## SrTiO₃ (100)/La₂O₂S (011̄1) heterojunction
r2SCAN+rVV10 with HSE06 band edges results
valence band offset ΔEv (positive if lower in La₂O₂S): -0.71 eV
conduction band offset ΔEc (positive if lower in La₂O₂S): -1.46 eV

## KTaO3/KTa0.75Nb0.25O3 on K0.5Na0.5Ta0.5Nb0.5O3(001)
a dielectric-dependent hybrid+SOC results
remark: this method failed a lab check: barrier for electrons
conduction band offset ΔEc (positive if lower in KTaO₃): -0.256 eV

## Ta₅Si₃/Si (111) metal-semiconductor junction, with Cl segregation
r2SCAN with HSE06 band edges results
remark: this method failed its lab check
n-type Schottky barrier: 0.37 eV
p-type Schottky barrier: 0.74 eV

## MgTe₂O₅ (110) deposited on Te (101̄0)
r2SCAN+rVV10 results
work of separation (WoS): 0.29 J/m²
shortest interatomic distance across the interface: 3.26 Å
interface dipole Δ: 0.35 eV

## PdAs₂ (100) contact on monoclinic Ga₂O₃ (100)
r2SCAN+rVV10 with HSE06 band edges results
remark: this method failed a lab check: a barrier's change between two metals on one substrate
n-type Schottky barrier: 0.58 eV
p-type Schottky barrier: 3.59 eV

## Ge/Al₀.₁₈₇₅Ga₀.₈₁₂₅As₀.₈₇₅P₀.₁₂₅, coherently strained to (110)-oriented Ge
HSE06+SOC results
valence band offset ΔEv (positive if lower in Al₀.₁₈₇₅Ga₀.₈₁₂₅As₀.₈₇₅P₀.₁₂₅): 0.742 eV
calculated band gap Eg of Ge: 0.716 eV
calculated band gap Eg of Al₀.₁₈₇₅Ga₀.₈₁₂₅As₀.₈₇₅P₀.₁₂₅: 1.618 eV

## I4/m Ti5Se4(100) on Ia-3 Sc2O3(110)
r2SCAN+rVV10 with HSE06 band edges results
remark: this method failed a lab check: a barrier's change between two metals on one substrate
n-type Schottky barrier: 1.57 eV
p-type Schottky barrier: 4.12 eV

## cubic HfO₂ (110) deposited on bcc W (110)
r2SCAN+rVV10 results
remark: an idealized interface; this method failed its lab check
inverse interface capacitance (electronic response only): -1.2 m²/F
excess equivalent oxide thickness Δteq at fixed ionic positions: -0.4 Å